Computed values

NS2 (space group P42nm), at 4 gigapascals | rev-vdW-DF2 | volume: 16.4 Å³ per atom